First-principles data

- TaNi2Pd (space group I4/mmm), (112) surface, slab: large: the study of adsorption in BEEF-vdW (on RPBE's structures) Bayesian error estimate σ for the adsorption energy of carbon (BEEF-vdW) 0.30 eV, Bayesian error estimate σ for the adsorption energy of oxygen (BEEF-vdW) 0.17 eV, spread of the difference between the C* and O* binding energies across the BEEF-vdW ensemble 0.40 eV
- Li2HfN2 (space group R-3m): r2SCAN ρ 7.28 g/cm^3, crystal binding energy relative to isolated atoms 5.14 eV/atom
- orthorhombic KLi2P (space group Pmmn), neutral potassium vacancy (V_K), K-rich chemical potentials: r2SCAN defect formation enthalpy ΔH_f 1.67 eV
- orthorhombic CaIrIn4(101) surface (space group Pmma): r2SCAN WF 3.81 eV
- ScInAl2O6 (space group R3), interstitial H: r2SCAN binding energy for single-H insertion -2.72 eV, effective volume of one added hydrogen atom 5.4 Å^3, H-induced change in net cell magnetic moment (one atom added) 1 μ_B
- tetragonal NaFe4Ge2 (space group P42/mnm): r2SCAN atomic volume 15.1 A^3/atom
- monoclinic In4Nb7Mo5O24(010) surface (space group Pm): r2SCAN WF 5.09 eV
- rhombohedral GaSCl (space group R3m): HSE06+D3 net magnetic moment μ 0.00 μB/atom
- Hf3TiC2N2 (space group R-3m): r2SCAN atomic volume 11.5 A^3/atom
- hexagonal Zr7WB16 (space group P6/mmm): r2SCAN formation energy -0.94 eV/atom
- TmCu3I3Cl3 (space group C2/m), (13-2) surface: r2SCAN surface energy per unit area 0.18 J m-2
- rhombohedral Co5Ni4Al11 (space group R-3m): r2SCAN net magnetic moment μ 0.00 μB/atom
- monoclinic indium oxide fluoride (space group P21/c): r2SCAN+rVV10 net magnetic moment μ 0.00 μB/atom
- monoclinic AuAsTeO6 (space group C2): r2SCAN ρ 6.32 g/cm^3, crystal binding energy relative to isolated atoms 3.67 eV/atom
- trigonal ReN2H (space group P3m1): r2SCAN+rVV10 shear elastic modulus 63 GPa, Young's modulus E 169 GPa
- hexagonal InTa3Se6(0001) surface (space group P-62m): r2SCAN+rVV10 WF 4.28 eV